When Si$_4$H$_8$N$_2$S$_2$ (C2/c) ((100)-plane biaxial strain: -1%) is calculated with HSE06, the theoretical band gap is 4.32 eV.
We ran PET-OMat-S (machine-learned potential) on PdCuIn2 (P-6m2) (remark: without LO-TO splitting) and found that its top optical phonon is 185 cm⁻¹.
We ran PBEsol on MgSnC$_2$N$_4$ (R$\bar{3}$m) (remark: doubtful) and found that its hole mass (harmonic mean over directions) is 3.642 m_e.
We ran r2SCAN0 on RbVP$_2$O$_8$ (C2/m) and found that its theoretical smallest direct gap is 3.314 eV.
We ran TASK on sodium hydrogen selenide (P2$_1$/m) and found that its theoretical smallest direct gap is 4.751 eV.
When Ba$_2$CdB$_2$O$_6$ (R$\bar{3}$m) is calculated with SOGGA, the mean electron mass is 0.42 electron masses.
When CdPb$_4$S$_5$ (I4/mmm) (+2% [100] uniaxial strain) is calculated with r2SCAN, the hole mass (harmonic mean over directions) is 0.263 m_e, the energy relative to the unstrained cell is 1.891 meV/atom and the uniaxial stress, positive in tension is 1.225 GPa.
When BaPdSb2 (Cmcm) is calculated with TM (remark: doubtful), the density of states within about 0.2 eV of the Fermi level is 0.319 states/eV per atom.
When TiCo$_4$Al$_3$ (I4/mmm) is calculated with PBEsol, the density of states within about 0.2 eV of the Fermi level is 0.657 states/eV per atom, the spin polarisation near the Fermi level is 39.83 % and the largest spin moment on one atom is 0.249 μB.
When D023 Pd$_3$In (+0.5% [001] uniaxial strain) is calculated with PBEsol, the volume is 15.6 Å³ per atom.
When C$_{34}$H$_{16}$ (P2$_1$/c) is calculated with HSE06+D3 (remark: doubtful), the hole mass (harmonic mean over directions) is 2.984 m_e.
When RuPtNi4Si6 (Pmm2) is calculated with r2SCAN, the energy of formation is -0.46 eV per atom.
When Zr3HfSe2Te6 (P2/m) (-1.2% biaxial strain in the (010) plane) is calculated with HSE06, the density of states within about 0.4 eV of the Fermi level is 0.118 states/eV per atom.
We ran PBEsol+DMFT on Zr$_2$V$_2$SiGe (I4mm) and found that its theoretical band gap is 0.00 eV.
When RhPd (I41/amd) (+3% uniaxial strain along [001], other dimensions held) is calculated with r2SCAN, the density of states within about 0.2 eV of the Fermi level is 1.749 states/eV per atom, the mean Fermi velocity is 2.964 10⁵ m/s, the energy relative to the unstrained cell is 12.43 meV/atom and the uniaxial stress, positive in tension is 8.964 GPa.
We ran HSE06 on CrZn (Pm-3m) and found that its net moment is 0.00 μB per atom.